DFT results

crystal	case	functional	remark	shift in Hf 4f core-electron binding energy (CEBE) on going from HfF4 gas (vacuum-level zero) to the solid (Fermi-level zero) [eV]
amorphous HfO2 between TiN(001) electrodes with 5.2 more O per nm²	mean line of the regular Hf atoms 3 to 5.5 Å from the metal in the amorphous HfO2 in a stack	PBEsol ΔSCF on r2SCAN geometries	one small model of the interface; the stack has a lower, rebuilt form; the oxide's binding energies are probably too high	-8.79